First-principles data

crystal	system	functional	remark	result
oxidation of the Si-H bond in the SiGeSn cluster model Si(SiH$_3$)(SnH$_3$)(OH)-H by aqueous peracetic acid	3 extra explicit H2O, [etchant] = 1 M, multistep oxidation pathway	ωB97M-V/SMD//B3LYP-D4	this method missed its lab check	E$_{elec}$(RC) rel. to isolated reactants -44.8 kJ/mol; electronic energy change from the isolated reactants to the first TS (silicon–oxygen bond formation and 2 hydrogen transfers) 9.4 kJ/mol; electronic energy of the adduct intermediate relative to the separated reactants 1.0 kJ/mol; electronic energy of the second transition state relative to the separated reactants (H-O forms, Si-H breaks, O-O breaks and H transfer) 57.2 kJ/mol; ΔE$_{el}$(separated reactants → product complex) -485.7 kJ/mol
aqueous cleavage of the Si-O bond of SiF3-OAs(OH)2 (a cluster model of arsenic-doped oxide) by F⁻	3 additional explicit H₂O, etchant at 1 mol L⁻¹, associative reaction path	ωB97M-V/SMD//B3LYP-D4	this method missed its lab check	E$_{elec}$(RC) rel. to isolated reactants -52.6 kJ/mol; electronic energy ΔE of the first TS (formation of the silicon-fluorine bond) with the isolated reactants as zero -53.2 kJ/mol; electronic energy of formation of the first intermediate (adduct) from the isolated reactants -108.1 kJ/mol; ΔE$_{el}$(TS2, Si–O formation) vs. separated reactants -85.4 kJ/mol; electronic energy of the addition intermediate Int2 relative to the separated-reactant asymptote -112.4 kJ/mol; ΔE(TS3) vs. separated reactants (3 H transfers) -67.8 kJ/mol
the aqueous cleavage of the Ge-O bond of Ge(OH)2F-OSiH3 (a cluster model of SiGe's oxide) by H2O2 (keeping its O-O bond)	3 further explicit waters, etchant at 1 mol/L, associative path	ωB97M-V/SMD//B3LYP-D4	this method missed its lab check	E$_{elec}$(RC) rel. to isolated reactants -46.6 kJ/mol; E$_{el}$(TS1) − E$_{el}$(separated reactants) for Ge–O bond formation with H transfer -28.5 kJ/mol; electronic energy of formation of the first intermediate (adduct) from the isolated reactants -45.9 kJ/mol; relative electronic energy of TS2 (H transfer, separated reactants as zero) -23.1 kJ/mol; electronic energy of the addition intermediate Int2 relative to the separated-reactant asymptote -29.9 kJ/mol; relative electronic energy of TS3 (Ge-O scission, separated reactants set to zero) -11.7 kJ/mol
Si–O bond cleavage in Si(OH)$_3$-OSiH$_3$ (a cluster model of SiO$_2$) by OH⁻ in aqueous solution	no further explicit waters, etchant at 1 mol/L, associative path	ωB97M-V/SMD//B3LYP-D4	this method missed its lab check; with so few waters the separated reactants lie too high, so the etchant seems too reactive	E$_{elec}$(RC) rel. to isolated reactants -91.1 kJ/mol; electronic energy ΔE of the first TS (formation of the silicon-oxygen bond) with the isolated reactants as zero -43.1 kJ/mol; electronic energy of the adduct intermediate relative to the separated reactants -96.9 kJ/mol; electronic energy of TS2 (Si-O bond cleavage) relative to the separated reactants -68.1 kJ/mol; ΔE$_{el}$(separated reactants → product complex) -87.0 kJ/mol
aqueous cleavage of the Si-N bond of Si(OSi(OH)3)(OH)2-NHSiH3 (a cluster model of nitride with silica on it) by H3PO4	3 additional explicit H₂O, etchant at 1 mol L⁻¹, associative reaction path	ωB97M-V/SMD//B3LYP-D4	this method missed its lab check	E$_{elec}$(RC) rel. to isolated reactants -66.9 kJ/mol; electronic energy ΔE of the first TS (formation of the silicon-oxygen bond) with the isolated reactants as zero -53.4 kJ/mol; electronic energy of the adduct intermediate relative to the separated reactants -93.0 kJ/mol; electronic energy of TS2 (Si-N bond cleavage) relative to the separated reactants -77.0 kJ/mol; ΔE$_{el}$(separated reactants → product complex) -125.0 kJ/mol
the aqueous cleavage of the Si-Sn bond of SiF3-SnH3 (a cluster model of SiGeSn) by HF	3 further explicit waters, etchant at 1 mol/L, associative path	ωB97M-V/SMD//B3LYP-D4	this method missed its lab check	E$_{elec}$(RC) rel. to isolated reactants -20.6 kJ/mol; electronic energy change from the isolated reactants to the first TS (silicon–fluorine bond formation and 2 hydrogen transfers) -17.4 kJ/mol; electronic energy of formation of the first intermediate (adduct) from the isolated reactants -51.5 kJ/mol; electronic energy of TS2 (Si-Sn bond cleavage) relative to the separated reactants 6.6 kJ/mol; ΔE$_{el}$(separated reactants → IM2, bond broken and new group on the central atom) -5.8 kJ/mol; electronic energy of the third intermediate relative to the separated reactants (with the bond broken and a new group on the center) -21.4 kJ/mol
wet-etch step in which aqueous HF breaks the Ge-O bond of GeH(GeH$_3$)$_2$-OH (a cluster representing germanium)	3 additional explicit H₂O, etchant at 1 mol L⁻¹, associative reaction path	ωB97M-V/SMD//B3LYP-D4	this method missed its lab check	E$_{elec}$(RC) rel. to isolated reactants -39.9 kJ/mol; electronic energy change from the isolated reactants to the first TS (germanium–fluorine bond formation and 4 hydrogen transfers) 12.3 kJ/mol; electronic energy of the adduct intermediate relative to the separated reactants -49.0 kJ/mol; ΔE$_{el}$(separated reactants → product complex) -49.4 kJ/mol
Si-H bond cleavage in SiH(GeH$_3$)$_2$-H (a cluster model of SiGe) by F⁻ in aqueous solution	3 additional explicit H₂O, etchant at 1 mol L⁻¹, associative reaction path	ωB97M-V/SMD//B3LYP-D4	this method missed its lab check	E$_{elec}$(RC) rel. to isolated reactants -21.9 kJ/mol; electronic energy ΔE of the first TS (formation of the silicon-fluorine bond) with the isolated reactants as zero -9.2 kJ/mol; electronic energy of the adduct intermediate relative to the separated reactants -15.7 kJ/mol; ΔE‡_elec (separated reactants → TS2, Si–H bond rupture with H transfer) 67.5 kJ/mol; ΔE$_{el}$(separated reactants → product complex) -58.9 kJ/mol